Simulation summary

According to PBEsol on r²SCAN geometries, a recoiling Al atom in AlAs (F-43m) (bonded to 4 As, 144-atom cell at 0 K, kicked along [-1 -0.72 0.65], 11° from pointing at a bonded neighbour, on a line that passes 0.5 Å from the As atom 2.4 Å ahead, one trajectory after a recoil of 22.6 eV) (remark: not checked against measurements) has a stored energy E_stored of the displacement damage after structural relaxation of 6.65 eV. At the HISS level, a near-interface As vacancy complexed with 2 F atoms at Al2O3/cation-terminated In0.5Ga0.5As(001) (2.0 Å deep in In0.5Ga0.5As, from interface 1 at its cation-terminated top (001) face bordering Al2O3) (remark: one site in one model; a metastable level in HSE06; the same calculation in HSE06 missed its lab check) shows a 0/-1 CTL relative to the In0.5Ga0.5As VBM of 0.67 eV. According to optB88-vdW//rev-vdW-DF2, the reaction CH3* → CH2* + H* on Al-terminated Al3Ti(110) precovered with 8.6 CH3 per nm² (in-plane cell area 1.4 nm²) (remark: the same calculation in rev-vdW-DF2 missed its lab check on clean surfaces' barriers; the layer has a lower arrangement that the search missed; the surface itself rearranges; the layer rearranges into a lower form than its reference; the layer is metastable; only an estimate, as no saddle converged) has a coverage-induced shift of the transition-state energy from its clean-surface value, both relative to the gas phase of 0.97 eV. According to HSE06 ΔSCF on r²SCAN+rVV10 geometries, an F atom (in F4W; bonded to W, and to Zr of the surface; F-W 1.99 Å, F-surface Zr 2.26 Å) of the adsorbed product of the step WF5* → WF4* + F* (earlier: WF6 dissociates at its bond to F) on bare m-ZrO2(-111) surface (areal coverage of 0.75 per square nanometer) (remark: its lab check passed, but had no case like this; the product may have lower forms) has a BE(F 1s) relative to E_vac of the surface prior to adsorption (single-line experimental calibration) of 690.75 eV. At the r²SCAN on HSE06 geometries level, W_Hf–O_i in ordered Hf0.5Zr0.5O2 (#7) (polar orthorhombic phase, Hf and Zr in alternate (001) planes, charge -1, spin 1/2, about C1 symmetry, nucleus: Hf with 7 O at 2.02 to 2.35 Å, 3.66 Å from the atom with the most spin) shows a spin-up minus spin-down electron count in the atom's Voronoi cell of 0.005 electrons. According to HSE, an ordinary Si-Si bond with an additional nitrogen atom close to the interface between SiO2 and Si0.5Ge0.5(001) coherently strained to Si (1.6 angstroms inside the Si0.5Ge0.5 from interface 1) (remark: one site in one model; its rebonding leaves an atom further out short of a bond) has a total spin magnetization in charge state -1 of 0.00 μ_B, a shortest bond length of the N atom, to Si, charge state -1 of 1.729 Å and an IAO charge on the nitrogen atom (q = -1) of -1.10 e. According to HSE, a three-N-backbonded Ga dangling bond plus OH near the interface between SiO2 and the polar faces of GaN (interface 1 (SiO2 on Ga-polar GaN(0001)), 0.7 Å into the GaN) (remark: one site in one model; one charge is only metastable; a lower structure may be missing; the passivant also bonds to other atoms; its depth differs with its charge; this method missed its lab check) has a +1/0 CTL relative to the GaN VBM of -0.54 eV. According to LAK on r²SCAN geometries, an O atom (bonded to 3 In; 3.18 Å from the defect) at an O vacancy holding one H (charge +1; as H on metal; the missing O was bonded to 3 In and 1 Ga; nearest metals In at 2.0 Å, In at 2.1 Å, Ga at 2.1 Å, In at 2.7 Å and Ga at 3.7 Å) in amorphous indium gallium oxide with an atomic In:Ga ratio of 3:1 (remark: such values missed their lab check; a learned potential made the glass) has a ¹⁷O C_Q of 2.98 MHz. According to LAK with a full core hole on r²SCAN geometries, an O atom (neighbours Ga at 1.82 Å (which has 4 O), In at 2.08 Å (6 O), In at 2.13 Å (5 O)) in amorphous multicomponent oxide with In, Ga and Zn cations in a mole ratio of 3:1:1 (undefected host, quenched structure no. 6, broadening width 1 eV, energies corrected to reproduce the experimental peak in ZnO) (remark: such values missed their lab check; a learned potential made the glass) has a rising-edge energy at 0.25 Mb in the O K-edge absorption spectrum of 531.98 eV, a center of gravity of the O K-edge absorption from 528 to 548 eV of 538.46 eV, a position of the 1st of 4 absorption peaks at the O K edge of 533.7 eV, an energy position of oxygen K-edge XANES peak 2 of 4 of 536.0 eV, an O K-edge absorption peak energy (3rd of 4 peaks) of 538.2 eV and an O K-edge NEXAFS peak position (4th of 4) of 541.4 eV. According to LAK on r²SCAN geometries, an O atom (bonded to 4 Zn; 2.82 Å from the defect) at an O vacancy (charge 0; the missing O was bonded to 1 Ga and 2 Zn; nearest metals Zn at 1.6 Å, Zn at 1.6 Å, Ga at 1.6 Å, Zn at 3.2 Å and Zn at 3.4 Å) in amorphous gallium zinc oxide with an atomic Ga:Zn ratio of 1:5 (remark: such values missed their lab check; a learned potential made the glass) has a ¹⁷O C_Q of 2.06 MHz. At the TASK on r²SCAN geometries level, bulk GaP (F-43m) in which Te substitutes for 6.25% of the P (N_Te = 1.5×10²¹ cm⁻³) (non-SOC calculation, ordered array of neutral impurities, host at its undoped r2SCAN lattice constants) (remark: not checked against measurements) shows a number of free electrons per dopant atom of 1. At the harmonic transition-state theory on RPBE//rev-vdW-DF2 level, the reaction Ti(CH3)2Cp2* → Ti(CH3)Cp2* + CH3* on Si/Ti-terminated Ti5Si3(0001) (remark: the program warned about an electronic state; an adsorbate's ring lies on the surface, and has nearly left its metal) shows a common logarithm of the rate constant of the back reaction in s⁻¹ per site, at 300 °C and unit coverages of -14.0. At the HSE06 on r²SCAN+rVV10 geometries level, polar orthorhombic (Pca21) Hf0.5Zr0.5O2 with Al on 12.5% of the cation sites and Mo on 6.25% of the cation sites (zero stress, one Hf13Zr13Al4Mo2O64 SQS supercell, coherent switching path through the t-phase) (remark: not checked against measurements; the tetragonal structure is distorted; the reversed state isn't stable) shows a barrier toward the tetragonal phase of 6.2 meV per formula unit. At the DD-PBE0 on HSE06 geometries level, S on O's site next to a vacancy of Zn in wurtzite ZnO (P63mc) (charge +1, spin 1/2, about C1 symmetry, nucleus: O with 3 Zn at 1.94 to 1.96 Å, 2.44 Å from the atom with the most spin) shows an isotropic hyperfine parameter a for ¹⁷O of -104 MHz, a ¹⁷O anisotropic hfi parameter (A∥ − a)/2 of -45.1 MHz, a ¹⁷O quadrupole coupling constant of -3.02 MHz and a spin-up minus spin-down electron count in the atom's Voronoi cell of 0.280 electrons. At the r²SCAN-D4//ωB97X-D3(BJ) level, the metathesis reaction GaF3 + GeH4 → GaHF2 + GeH3F in the gas phase (remark: not checked against measurements) shows a ΔH_rxn at 298 K of 0.9 kJ/mol. According to LAK ΔSCF on r²SCAN geometries, an O atom (bonded to 1 Si at 1.63 Å, 1 Hf at 2.04 Å and 1 Ti at 2.07 Å; bonded to the added Si; 2.0 Å into the monoclinic HfO2(001) from the electrode's outer plane) at Si on Hf's site (2.9 Å into the monoclinic HfO2(001) from the electrode's outer plane) in a stack of Ti3AlC(001)/monoclinic HfO2(001)/Ti3AlC(001) (remark: atoms' shifts narrowly missed their lab check; one small model of the interface; the stack's own moments are left out; the oxide's binding energies are probably too high) has an O 1s CEBE (zero at E_F, scale calibrated to one measured line) of 532.00 eV. At the DD-PBE0 on HSE06 geometries level, P_Si–P_Si in tetragonal hafnium(IV) silicate (#141) (charge -1, spin 1/2, about C1 symmetry, nucleus: Hf with 8 O at 2.11 to 2.34 Å, 3.78 Å from the atom with the most spin) (remark: this charge is never the stable one; the isotropic part lacks core polarization) shows an A_iso(¹⁷⁷Hf) of 13.6 MHz and a ¹⁷⁷Hf dipolar HFC A_dip (A∥ = A_iso + 2A_dip) of 1.11 MHz. At the r²SCAN-D4//ωB97X-D3(BJ) level, the gas-phase oxidative addition Ir(acac)(CO)2 + GeH4 → IrH(GeH3)(acac)(CO)2 (acac: acetylacetonate) (remark: the same calculation in ωB97M-V missed its lab check on activation energies) shows a ΔH‡ (298 K, singlet path, vs. separated reactants) of 63.7 kJ/mol. At the HSE level, Sn on Hf's site next to Y on Hf's site in monoclinic HfO2 (P21/c) (charge 0, spin 1/2, about C1 symmetry, nucleus: O with 3 Hf at 2.05 to 2.13 Å, 2.74 Å from the atom with the most spin) shows an isotropic hyperfine parameter a for ¹⁷O of -3.12 MHz, a ¹⁷O anisotropic hfi parameter (A∥ − a)/2 of -4.01 MHz, a spin-up minus spin-down electron count in the atom's Voronoi cell of 0.021 electrons, a l = 0 projected spin population in the atom's PAW sphere of 0.001 electrons and an atomic p spin population ρ_p (PAW sphere) of 0.019 electrons. According to LAK on r²SCAN geometries, an O atom (neighbours Ga at 1.80 Å (which has 4 O), Ga at 1.98 Å (5 O), In at 2.19 Å (4 O); 2.37 Å from the defect) at an O vacancy with one H 2.8 Å away (charge 0; as H on metal; the missing O was bonded to 1 In and 2 Ga; the metals nearest to the vacant site are Ga at 2.1 Å, In at 2.2 Å, Ga at 2.6 Å, In at 2.8 Å and Ga at 3.2 Å) in amorphous indium gallium oxide with an atomic In:Ga ratio of 1:5 (remark: a learned potential made the glass; this form is never the stable one in HSE06) has a site-projected s spin magnetisation (PAW sphere) of 0.004 electrons and a p-electron spin moment of the atom within its PAW sphere of 0.062 electrons. According to HSE, Mg on Al's site next to Si on Al's site in alpha-Al2O3 (R-3c) (in its lowest form at each charge) (remark: not checked against measurements) has a lowest principal elastic dipole moment at charge 0 (positive sign: defect expands the lattice) of 1.4 eV, an intermediate eigenvalue of the elastic dipole tensor in charge state 0 (positive for lattice expansion) of 1.4 eV and a largest principal value of the elastic dipole tensor in charge state 0 (positive for lattice expansion) of 1.5 eV. According to HSE, the Si_i defect in 4H-carborundum (4H polytype, charge +1, spin 1/2, about C1 symmetry, nucleus: Si with 4 C at 1.87 to 1.89 Å, 2.93 Å from the atom with the most spin) (remark: this charge is never the stable one; probably depends on the cell's size; sensitive to the k-mesh) has a spin-up minus spin-down electron count in the atom's Voronoi cell of 0.028 electrons, a l = 0 projected spin population in the atom's PAW sphere of 0.004 electrons, an atomic p spin population ρ_p (PAW sphere) of 0.004 electrons and an integrated d spin density inside the atomic PAW sphere of 0.004 electrons. At the r²SCAN+rVV10 level, the band of the Si-O stretch of OH bonded to Hf and Si (one mode per cell) at the reacting site after the step Hf-O-H* + Zr(NMe2)4 → Hf-O-Zr(NMe2)3* + HNMe2 (earlier: HfCl4 binds at O-H and loses Cl as HCl, then H2O replaces the grafted group's Cl with OH, releasing HCl (three times)) on α-cristobalite SiO2(101) with 4.9 single silanols per nm² (1.6 nm² cell) (remark: not checked against measurements; the product may have lower forms) shows an IR intensity per cell with the field normal to the surface of 19 km/mol. At the ωB97M-V//r²SCAN+rVV10 level, the ligand transfer F* + Al(CH3)3 → CH3* + AlF(CH3)2, which hands CH3 to a top Zr atom (originally bonded to 6 F) on β-ZrF4(100) (1.54 nm² cell) (remark: r2SCAN+rVV10 missed its lab check on barriers; a higher saddle may lie on the way; a lower path may exist; a more strongly bound state lies off this path) shows an overall energy barrier, desorption included (largest energy rise from any state to any later state) of 1.92 eV. At the TASK on r²SCAN geometries level, bulk InAs (F-43m) in which Sn substitutes for 6.25% of the As (N_Sn = 1.1×10²¹ cm⁻³) (ordered neutral dopants, r2SCAN+rVV10 lattice parameters of the pristine host, spin-orbit coupling neglected) (remark: the same calculation in HSE06 missed its lab check) shows a computed band-gap change ΔE_g for jellium hole doping of the pure host to the same carrier concentration of 0.024 eV, a blue shift of the absorption edge of the undoped host at the same hole concentration in jellium of 0.595 eV, an optical effective mass of the undoped host with the same number of holes in a jellium background of 0.490 m_e and a bare plasma frequency ω_p of the pristine host at equal hole density in a uniform neutralising background of 1.77 eV. At the HSE06 on r²SCAN geometries level, a Zn atom (neighbours O at 1.92, 2.01, 2.14 and 2.25 Å; H at 1.69 Å; nearest metal Zn at 2.80 Å; 1.69 Å from the defect) at an O vacancy holding one H (charge +1; as H on metal; the missing O was bonded to 1 In and 3 Zn; nearest metals Zn at 1.7 Å, Zn at 2.0 Å, Zn at 2.3 Å, In at 2.8 Å and In at 3.1 Å) in amorphous indium zinc oxide with an atomic In:Zn ratio of 1:2 (remark: such values missed their lab check; a learned potential made the glass; includes a lasting rearrangement of the glass) shows a ⁶⁷Zn quadrupolar coupling constant C_Q of -23.7 MHz and an asymmetry parameter η of the electric field gradient tensor of 0.59. At the HSE level, the Pt_i defect in luzonite-type Ga0.75Al0.25As (alloy with an ordered atomic arrangement) (remark: a lower state may be missing; spin-orbit coupling matters here, and is left out; less sure for a partly filled d or f shell; this method missed its lab check) shows a (+1/0) thermodynamic transition level above the valence band edge of 0.23 eV and a (+1/0) thermodynamic transition level below the conduction band edge of 1.44 eV. At the HSE level, the Rh_Sr defect in cubic strontium titanium oxide (#221) (atoms exchanged with reservoirs of the pure elements) (remark: a hybrid suits this metal reservoir poorly; not checked against measurements) shows a formation energy (E_F = E_g/2) of 6.19 eV, a favoured charge state with the Fermi energy at the middle of the band gap of 1 e, a charge-state +3 formation energy (E_F at the VB maximum) of 3.42 eV, a charge-state +2 formation energy (E_F at the VB maximum) of 3.71 eV, a charge-state +1 formation energy (E_F at the VB maximum) of 4.52 eV and a charge-state -1 formation energy (E_F at the VB maximum) of 9.22 eV. According to HSE06 ΔSCF on r²SCAN geometries, an O atom (neighbours Ga at 1.79 Å (which has 4 O), Ga at 1.92 Å (4 O), In at 2.10 Å (6 O); 3.71 Å from the defect) at an O vacancy holding one H (charge -1; as H on metal; the missing O was bonded to 1 In and 2 Ga; nearest metals Ga at 1.9 Å, Ga at 1.9 Å, Zn at 3.0 Å, Ga at 3.1 Å and Ga at 3.2 Å) in amorphous multicomponent oxide with In, Ga and Zn cations in a mole ratio of 1:2:1 (remark: not checked against measurements; a learned potential made the glass; it may ionize in a larger cell; metals trap two of the electrons, and in HSE06 such forms are almost never as stable as charge +1; includes a lasting rearrangement of the glass; without the cell's charged background, about 0.2 eV higher per unit of positive charge) has a core-electron binding energy shift ΔCEBE of O 1s from the O mean in the defect-free film of -0.45 eV. According to RPBE on rescaled r²SCAN geometries, cleavage fracture on a (0001) plane decorated with Co_Ru substitutional defects in hexagonal elemental ruthenium (#194) (5.26 Co atoms/nm² (1 per 3 primitive surface cells), charge-neutral supercell, cleaved between atomic layers 2.13 Å apart) (remark: not checked against measurements; may be of another magnetic state) has a change in the work of rigid separation from the pure host value, per cobalt atom of -0.32 eV, a maximum traction under rigid separation (estimated at the r2SCAN peak-traction opening) of 33.3 GPa and an estimated change in peak cohesive stress (σ_max − σ_max,pure)/σ_max,pure at the r2SCAN peak-traction opening of -4.7 %. At the r²SCAN molecular dynamics level, one impact of a neutral 5 eV Cl atom on Si(100)-(2×1), with one F on each dimer atom (incident along the normal, aimed at a point 0.1 Å from the highest Si atom, on a line that passes 0.59 Å from F 1.5 Å above the top and 0.10 Å from Si at the top, slab at 0 K, depths below the host's highest atom, negative above it) (remark: one trajectory, not a mean) shows an E_k(slab) after 1.3 fs of 0.00 eV, an E_k(slab) after 13.2 fs of 0.00 eV, an E_k(slab) after 25.4 fs of 0.04 eV, an E_k(slab) after 35.5 fs of 0.87 eV, an E_k(slab) after 42.6 fs of 2.47 eV and an E_k(slab) after 67.6 fs of 3.25 eV. At the dielectric-dependent range-separated hybrid r²SCAN level, the Ni adatom on freestanding 1L-WSe2 (2H, biaxial strain ε = +4%) shows a preferred charge state when the Fermi level lies at the middle of the band gap of 0.00 e, a q_max (stable charge states) of 1 e and a stable charge state, min. of 0.00 e.